First-principles data

crystal & space group & method & computed band gap E_g [eV] \\
\hline
Y₆ZnGa₂ & Immm & r²SCAN & 0.0 \\
ordered Sr₀.₅Ca₀.₅YTe₂ & P2/m & HSE & 0.0 \\
Rb₂BaCdP₂ & Pmc2₁ & r²SCAN+rVV10 & 0.4 \\
CaTiAs₂ & R3̄m & HSE & 0.0 \\
Ag3Au2Zn9 & C2/m & r²SCAN & 0.0 \\
Na₄LiReO₆ & C2/m & r²SCAN & 2.6 \\
Cs₂ThSe₃ & C2/m & HSE & 3.3 \\
LaTaSe₃ & C2/m & r²SCAN & 0.0 \\
Na₂AgYF₆ & P2₁/c & HSE & 4.8 \\
La₃Zn₃Ge₂SbO₁₄ & P321 & HSE & 4.8 \\
PbThTe₃ & P2₁/m & HSE & 1.1 \\
Ag₂ScInS₄ & I4̄ & r²SCAN & 1.9 \\